Calculated properties

(0001) face of α-quartz (SiO2) carrying 9.7 geminal silanol groups per square nanometre, ordered monolayer of the silanetriol C11H26O3Si (O-H* + R-Si(OH)3 → O-Si(OH)2R* + H2O, R = undecyl) by rev-vdW-DF2 (remark: this kind of calculation missed its lab check; the silanes aren't cross-linked; at one density or more, includes a rearrangement of the surface) => more stable of the coverages 3.25 and 4.87 by energy per molecule 4.87 molecules/nm²
InGaZnO4 (amorphous), H atom (neighbours Zn at 1.97 Å (which has 4 O); nearest O at 2.06 and 2.45 Å) with the most spin in its sphere at interstitial H (charge 0; as H on metal; nearest metals Zn at 2.0 Å, Ga at 2.5 Å, Zn at 2.6 Å, Ga at 2.8 Å and Ga at 3.2 Å) by LAK on r²SCAN geometries (remark: a learned potential made the glass; the structure isn't a minimum in HSE06; this form is never the stable one in HSE06) => Fermi contact term of the ¹H hyperfine interaction 1128 MHz, ¹H hyperfine coupling tensor principal component (smallest in magnitude) 1122 MHz, principal value of A(¹H) with the second-largest magnitude 1129 MHz, largest-magnitude principal value of the ¹H hyperfine tensor 1133 MHz